{"formula": "BaCuSF", "sg": "P4/nmm", "xc": "r2SCAN with spin–orbit coupling", "undoped Seebeck coefficient (a, 900 K) [μV/K]": -534, "undoped Seebeck coefficient (c, 900 K) [μV/K]": -1119}
{"formula": "Zr3Al4C6", "sg": "R-3m", "xc": "r2SCAN with spin–orbit coupling", "remark": "The undoped crystal's own electrons and holes change the coefficient by 10 μV/K or more up to 10²¹ per cm³ at 300 K, up to 10²¹ at 600 K and up to 10²¹ at 900 K, and the second set's often at heavier doping and lower temperature too. Those values hang on the overlap, and on giving electrons and holes the same relaxation time. r2SCAN can close a real gap. HSE06 gives these bands no gap", "undoped Seebeck coefficient (a, 600 K) [μV/K]": 4, "undoped Seebeck coefficient (c, 600 K) [μV/K]": 1, "undoped Seebeck coefficient (c, 900 K) [μV/K]": 9}
{"formula": "Ca4GeN4", "sg": "P2_1/c", "xc": "r2SCAN with spin–orbit coupling", "undoped Seebeck coefficient (900 K) [μV/K]": -967}
{"formula": "SrYCuSe2S", "sg": "Cmcm", "xc": "r2SCAN with spin–orbit coupling", "undoped Seebeck coefficient (600 K) [μV/K]": -400}
{"formula": "Cd2OS", "sg": "I-42d", "xc": "HSE06 with spin–orbit coupling", "undoped Seebeck coefficient (a, 900 K) [μV/K]": -638, "undoped Seebeck coefficient (c, 900 K) [μV/K]": -575}
{"formula": "Ca3P2", "sg": "C2/m", "xc": "r2SCAN with spin–orbit coupling", "undoped Seebeck coefficient (best conducting, 900 K) [μV/K]": -874, "undoped Seebeck coefficient (second, 900 K) [μV/K]": 131, "undoped Seebeck coefficient (third, 900 K) [μV/K]": -547}
{"formula": "Sr8Cu3In4N5", "sg": "Immm", "xc": "r2SCAN with spin–orbit coupling", "remark": "The undoped crystal's own electrons and holes change the coefficient by 10 μV/K or more up to 10²⁰ per cm³ at 300 K, up to 10²¹ at 600 K and up to 10²¹ at 900 K, and the second set's often at heavier doping and lower temperature too. Those values, of which some even have their sign reversed, hang on the overlap, and on giving electrons and holes the same relaxation time. r2SCAN can close a real gap", "undoped Seebeck coefficient (a, 300 K) [μV/K]": -13, "undoped Seebeck coefficient (a, 600 K) [μV/K]": -5, "undoped Seebeck coefficient (a, 900 K) [μV/K]": 7, "undoped Seebeck coefficient (b, 900 K) [μV/K]": 20}
{"formula": "K4ZnP2", "sg": "R-3m", "xc": "HSE06 with spin–orbit coupling", "undoped Seebeck coefficient (900 K) [μV/K]": -836}
{"formula": "orthorhombic Sb2S3", "xc": "HSE06 with spin–orbit coupling", "undoped Seebeck coefficient (c, 900 K) [μV/K]": 32}
{"formula": "Bi4Te5S", "sg": "Cm", "xc": "r2SCAN with spin–orbit coupling", "remark": "The undoped crystal's own electrons and holes change the coefficient by 10 μV/K or more up to 10¹⁹ per cm³ at 300 K, up to 10²⁰ at 600 K and up to 10²⁰ at 900 K, and the second set's often at heavier doping and lower temperature too. Those values hang on the gap, and on giving electrons and holes the same relaxation time. r2SCAN usually makes a gap too narrow. HSE06 gives these bands a gap of 0.04 eV", "undoped Seebeck coefficient (best conducting, 600 K) [μV/K]": -17, "undoped Seebeck coefficient (best conducting, 900 K) [μV/K]": -16, "undoped Seebeck coefficient (second, 600 K) [μV/K]": -28, "undoped Seebeck coefficient (second, 900 K) [μV/K]": -26}
{"formula": "In4As3P", "sg": "Pmm2", "xc": "HSE06 with spin–orbit coupling", "undoped Seebeck coefficient (300 K) [μV/K]": -810}
{"formula": "Zr2FePdBi2", "sg": "I-42d", "xc": "HSE06 with spin–orbit coupling", "undoped Seebeck coefficient (a, 600 K) [μV/K]": -126, "undoped Seebeck coefficient (a, 900 K) [μV/K]": -83, "undoped Seebeck coefficient (c, 600 K) [μV/K]": -570, "undoped Seebeck coefficient (c, 900 K) [μV/K]": -377}
{"formula": "Ag3InAl2Se6", "sg": "I-4", "xc": "r2SCAN with spin–orbit coupling", "remark": "The undoped crystal's own electrons and holes change the coefficient by 10 μV/K or more up to 10¹⁸ per cm³ at 900 K, and the second set's often at heavier doping and lower temperature too. Those values hang on the gap, and on giving electrons and holes the same relaxation time. r2SCAN usually makes a gap too narrow. HSE06 gives these bands a gap of 1.75 eV", "undoped Seebeck coefficient (a, 600 K) [μV/K]": -855, "undoped Seebeck coefficient (c, 600 K) [μV/K]": -879}
{"formula": "eta-TiNi3", "sg": "P63/mmc", "xc": "r2SCAN with spin–orbit coupling", "remark": "The undoped crystal's own electrons and holes change the coefficient by 10 μV/K or more up to 10²¹ per cm³ at 300 K, up to 10²¹ at 600 K and up to 10²¹ at 900 K, and the second set's often at heavier doping and lower temperature too. Those values, of which some even have their sign reversed, hang on the overlap, and on giving electrons and holes the same relaxation time", "undoped Seebeck coefficient (900 K) [μV/K]": 9}
{"formula": "PdSnS", "sg": "Pca2_1", "xc": "HSE06 with spin–orbit coupling", "undoped Seebeck coefficient (b, 300 K) [μV/K]": 50}
{"formula": "YPtGe2", "sg": "Immm", "xc": "r2SCAN with spin–orbit coupling", "remark": "The undoped crystal's own electrons and holes change the coefficient by 10 μV/K or more up to 10²¹ per cm³ at 300 K, up to 10²¹ at 600 K and up to 10²¹ at 900 K, and the second set's often at heavier doping and lower temperature too. Those values hang on the overlap, and on giving electrons and holes the same relaxation time. HSE06 gives these bands no gap", "undoped Seebeck coefficient (300 K) [μV/K]": 2}
{"formula": "La4O4Se3", "sg": "Amm2", "xc": "r2SCAN with spin–orbit coupling", "undoped Seebeck coefficient (b, 900 K) [μV/K]": 168}
{"formula": "Sb2TeSe2", "sg": "R-3m", "xc": "HSE06 with spin–orbit coupling", "undoped Seebeck coefficient (a, 600 K) [μV/K]": -158, "undoped Seebeck coefficient (a, 900 K) [μV/K]": -96, "undoped Seebeck coefficient (c, 300 K) [μV/K]": 301, "undoped Seebeck coefficient (c, 600 K) [μV/K]": 204, "undoped Seebeck coefficient (c, 900 K) [μV/K]": 134}
{"formula": "Ba4BiAsO", "sg": "I4mm", "xc": "HSE06 with spin–orbit coupling", "undoped Seebeck coefficient (a, 300 K) [μV/K]": 16, "undoped Seebeck coefficient (a, 600 K) [μV/K]": -5, "undoped Seebeck coefficient (c, 300 K) [μV/K]": -383}
{"formula": "MgP2", "sg": "P4_32_12", "xc": "r2SCAN with spin–orbit coupling", "undoped Seebeck coefficient (900 K) [μV/K]": -463}
{"formula": "WS2", "sg": "P-6m2", "xc": "r2SCAN with spin–orbit coupling", "remark": "The undoped crystal's own electrons and holes change the coefficient by 10 μV/K or more up to 10¹⁸ per cm³ at 900 K, and the second set's often at heavier doping and lower temperature too. Those values hang on the gap, and on giving electrons and holes the same relaxation time. r2SCAN usually makes a gap too narrow. HSE06 gives these bands a gap of 1.59 eV", "undoped Seebeck coefficient (600 K) [μV/K]": -190}
{"formula": "SrB2C2", "sg": "I4/mcm", "xc": "HSE06 with spin–orbit coupling", "undoped Seebeck coefficient (a, 600 K) [μV/K]": 155, "undoped Seebeck coefficient (a, 900 K) [μV/K]": 87, "undoped Seebeck coefficient (c, 600 K) [μV/K]": -41, "undoped Seebeck coefficient (c, 900 K) [μV/K]": -94}
{"formula": "CuC2NH2Br", "sg": "P-1", "xc": "HSE06 with spin–orbit coupling", "undoped Seebeck coefficient (best conducting, 900 K) [μV/K]": 892, "undoped Seebeck coefficient (second, 900 K) [μV/K]": -1132, "undoped Seebeck coefficient (third, 900 K) [μV/K]": -442}
{"formula": "SrSn4Te5", "sg": "Immm", "xc": "r2SCAN with spin–orbit coupling", "remark": "The undoped crystal's own electrons and holes change the coefficient by 10 μV/K or more up to 10¹⁸ per cm³ at 600 K and up to 10¹⁹ at 900 K, and the second set's often at heavier doping and lower temperature too. Those values hang on the gap, and on giving electrons and holes the same relaxation time. r2SCAN usually makes a gap too narrow. HSE06 gives these bands a gap of 0.48 eV", "undoped Seebeck coefficient (600 K) [μV/K]": 36, "undoped Seebeck coefficient (900 K) [μV/K]": -1}
{"formula": "ZrSiTe", "sg": "P4/nmm", "xc": "r2SCAN with spin–orbit coupling", "remark": "The undoped crystal's own electrons and holes change the coefficient by 10 μV/K or more up to 10²¹ per cm³ at 300 K, up to 10²¹ at 600 K and up to 10²¹ at 900 K, and the second set's often at heavier doping and lower temperature too. Those values, of which some even have their sign reversed, hang on the overlap, and on giving electrons and holes the same relaxation time. r2SCAN can close a real gap. HSE06 gives these bands no gap", "undoped Seebeck coefficient (a, 300 K) [μV/K]": -3, "undoped Seebeck coefficient (a, 900 K) [μV/K]": -6}
{"formula": "HfGa2", "sg": "I4_1/amd", "xc": "r2SCAN with spin–orbit coupling", "remark": "The undoped crystal's own electrons and holes change the coefficient by 10 μV/K or more up to 10²¹ per cm³ at 300 K, up to 10²¹ at 600 K and up to 10²¹ at 900 K, and the second set's often at heavier doping and lower temperature too. Those values hang on the overlap, and on giving electrons and holes the same relaxation time. HSE06 gives these bands no gap", "undoped Seebeck coefficient (300 K) [μV/K]": 4, "undoped Seebeck coefficient (600 K) [μV/K]": 8}
{"formula": "BiInS2", "sg": "C2/c", "xc": "HSE06 with spin–orbit coupling", "undoped Seebeck coefficient (best conducting, 300 K) [μV/K]": -1, "undoped Seebeck coefficient (best conducting, 600 K) [μV/K]": -1, "undoped Seebeck coefficient (best conducting, 900 K) [μV/K]": -2, "undoped Seebeck coefficient (second, 600 K) [μV/K]": -4}
{"formula": "Ba2SrBi2", "sg": "Cmc2_1", "xc": "HSE06 with spin–orbit coupling", "undoped Seebeck coefficient (c, 600 K) [μV/K]": -12}
{"formula": "TlDyTe2", "sg": "R-3m", "xc": "HSE06", "undoped Seebeck coefficient (a, 600 K) [μV/K]": 12}
{"formula": "Ca3TeSe2", "sg": "P-3m1", "xc": "HSE06 with spin–orbit coupling", "undoped Seebeck coefficient (900 K) [μV/K]": -428}
{"formula": "β-GaS", "sg": "P63/mmc", "xc": "r2SCAN with spin–orbit coupling", "undoped Seebeck coefficient (a, 900 K) [μV/K]": -833, "undoped Seebeck coefficient (c, 900 K) [μV/K]": 804}
{"formula": "Cu2ZrTe2Se", "sg": "C2/m", "xc": "HSE06 with spin–orbit coupling", "undoped Seebeck coefficient (third, 300 K) [μV/K]": -138}